DFT results

Crystal & Symmetry & System & Method & Remark & Principal ²⁹Si hyperfine value (smallest in size) [MHz] & Principal ²⁹Si hyperfine value (middle in size) [MHz] & Principal ²⁹Si hyperfine value (largest in size) [MHz] \\
\hline
diamond cubic Si & Fd-3m & Al on Si's site next to interstitial Cr, charge 0, spin 5/2, about C3v symmetry, nucleus: Si with 4 Si at 2.35 to 2.36 Å, 4.5 Å from the atom with the most spin, mean of 6 alike & DFT-HSE06 & the isotropic part lacks core polarization & -2.28 & -2.45 & -2.95 \\
4H-SiC & - & defect pair of interstitial C and O at an interstitial site, 4H polytype, charge +1, spin 1/2, about Cs symmetry, nucleus: Si with 4 C at 1.86 to 1.88 Å, 2.76 Å from the atom with the most spin, mean of 2 alike & DFT-HSE06 & the isotropic part lacks core polarization & -86.2 & -86.8 & -106 \\